Simulation summary

With r2SCAN+rVV10, we obtain for tetragonal CsLiZnS2 (space group No. 119) a r2SCAN-BTE phonon thermal conductivity at 300 K, maximised over all directions of 4.03 W m-1 K-1 and a κ_L/κ_L,bulk for 50 nm grains at 300 K (r2SCAN+vdW) of 55.1 %.
Calculations on orthorhombic GaAl2P3 (space group No. 44) (temperature: 300) with r2SCAN meta-GGA yield a r2SCAN-BTE phonon thermal conductivity at 300 K, maximised over all directions of 53.84 W m-1 K-1, a r2SCAN-BTE orientationally averaged lattice thermal conductivity at 300 K in the isotopically pure limit of 46.88 W m-1 K-1, a proportion of heat-carrying phonon scattering due to four-phonon interactions in an r2SCAN BTE calculation at 300 K of 5.2 %, a phonon mean free path at 50% cumulative lattice thermal conductivity at 300 K (BTE, r2SCAN) of 309.4 nm, a lattice thermal conductivity along the a axis at 300 K from the Boltzmann transport equation with r2SCAN of 53.84 W m-1 K-1 and a κ_L along b at 300 K (r2SCAN, phonon BTE) of 41.02 W m-1 K-1.
Calculations on trigonal AlSiCN (space group No. 156) with r2SCAN meta-GGA yield a r2SCAN-BTE phonon thermal conductivity at 300 K, maximised over all directions of 334.45 W m-1 K-1.
With r2SCAN meta-GGA, we obtain for tetragonal Ba3Sn2O7 (space group No. 139) (temperature: 300) a r2SCAN-BTE phonon thermal conductivity at 300 K, maximised over all directions of 6.27 W m-1 K-1, a r2SCAN-BTE orientationally averaged lattice thermal conductivity at 300 K in the isotopically pure limit of 5.33 W m-1 K-1, a proportion of heat-carrying phonon scattering due to four-phonon interactions in an r2SCAN BTE calculation at 300 K of 9.0 %, a phonon mean free path at 50% cumulative lattice thermal conductivity at 300 K (BTE, r2SCAN) of 35.1 nm, a lattice thermal conductivity along the a axis at 300 K from the Boltzmann transport equation with r2SCAN of 6.27 W m-1 K-1 and a κ_L along b at 300 K (r2SCAN, phonon BTE) of 6.27 W m-1 K-1.
With r2SCAN meta-GGA, we obtain for trigonal InGeO3 (space group No. 162) a r2SCAN-BTE phonon thermal conductivity at 300 K, maximised over all directions of 22.57 W m-1 K-1.
Calculations on rhombohedral NaInS2 (space group No. 166) with r2SCAN+rVV10 yield a r2SCAN-BTE phonon thermal conductivity at 300 K, maximised over all directions of 3.79 W m-1 K-1.
Calculations on monoclinic Mg2GaSbN4 (space group No. 7) (temperature: 300, grain: 20) with r2SCAN meta-GGA yield a r2SCAN-BTE phonon thermal conductivity at 300 K, maximised over all directions of 52.94 W m-1 K-1, a r2SCAN-BTE orientationally averaged lattice thermal conductivity at 300 K in the isotopically pure limit of 51.61 W m-1 K-1, a proportion of heat-carrying phonon scattering due to four-phonon interactions in an r2SCAN BTE calculation at 300 K of 2.4 %, a phonon mean free path at 50% cumulative lattice thermal conductivity at 300 K (BTE, r2SCAN) of 331.4 nm, a lattice thermal conductivity along the a axis at 300 K from the Boltzmann transport equation with r2SCAN of 47.87 W m-1 K-1 and a κ_L along b at 300 K (r2SCAN, phonon BTE) of 49.18 W m-1 K-1.
With r2SCAN+rVV10, we obtain for In4Se3 (space group Pnnm) a r2SCAN-BTE phonon thermal conductivity at 300 K, maximised over all directions of 1.18 W m-1 K-1.